First-principles data

- WSeTe, freestanding sheet: PET-OMAD-S (machine-learned potential) frequency of the lowest Γ-point optical mode (negative values denote imaginary frequencies) 137.7 cm^-1
- CsGeCl3 (space group Pm-3m, no. 221), using the CsGeBr3 cell parameters: GGA-PBEsol frequency of the lowest Γ-point optical mode (negative values denote imaginary frequencies) -173.2 cm^-1